DFT results

At the r2SCAN level, SrLaIrH6Te [P2/m] shows a bulk modulus B_0 of 54 GPa.
At the r2SCAN level, Ce4O5 [I4/m, #87] shows a bulk modulus B_0 of 99 GPa.
At the r²SCAN+rVV10 level, HgCd2TeSe2 [Cc] shows a bulk modulus B_0 of 50 GPa.
At the r2SCAN level, CaPt6Hg3B2 [P6/mmm, #191] shows a bulk modulus B_0 of 137 GPa.
At the r2SCAN level, Zn2Al3Sb3Te2 [C2] shows a bulk modulus B_0 of 51 GPa.
At the r2SCAN level, Bi3O4F [I23, #197] shows a bulk modulus B_0 of 45 GPa.
According to r2SCAN, potassium tetrafluoroberyllate (K2BeF4) [Pnma, #62] has a bulk modulus B_0 of 36 GPa.
At the r2SCAN level, Ni2GaGe3 [Pn-3m, #224] shows a bulk modulus B_0 of 123 GPa.
At the r2SCAN level, Mn5Si3C [P6_3/mcm, #193] shows a bulk modulus B_0 of 159 GPa.
At the r2SCAN level, Sc4SeS2 [R-3m, #166] shows a bulk modulus B_0 of 86 GPa.
According to r2SCAN, D019 WIr3 [P6_3/mmc, #194] has a bulk modulus B_0 of 382 GPa.
At the r²SCAN+U level, tungsten pentoxide (W2O5) [C2/c, #15] shows a bulk modulus B_0 of 153 GPa.
At the r2SCAN level, ZrTa8S [P4/nmm, #129] shows a bulk modulus B_0 of 119 GPa.
At the r2SCAN level, Mg2ScO2(BO3) [Pbam, #55] shows a bulk modulus B_0 of 158 GPa.
At the r²SCAN+rVV10 level, tritin tetroxide (Sn3O4) [Pca2_1, #29] shows a bulk modulus B_0 of 34 GPa.
According to r2SCAN, Ta4Nb12C15 [P3m1, #156] has a bulk modulus B_0 of 299 GPa.
At the r²SCAN+U level, CaV7O8 [Fm-3m] shows a bulk modulus B_0 of 176 GPa.
In experiments on Y2Si2O7 (γ, P21/c), the bulk modulus is 112 GPa (ceramic). According to PBEsol, α-yttrium disilicate has a bulk modulus B_0 of 110 GPa.
At the r2SCAN level, ScAsS [Pnma, #62] shows a bulk modulus B_0 of 54 GPa.
At the r2SCAN level, AgIn5Hf2(BO3)8 [P63/m] shows a bulk modulus B_0 of 141 GPa.
According to r2SCAN, Mg2OsSi [P6_3/mmc, #194] has a bulk modulus B_0 of 112 GPa.
At the r2SCAN level, Al3BN4 [I-42m] shows a bulk modulus B_0 of 241 GPa.
According to r2SCAN, TiPt5Si [Cmcm, #63] has a bulk modulus B_0 of 240 GPa.
According to PBEsol, UHf3C4 [Cmmm, #65] has a bulk modulus B_0 of 242 GPa.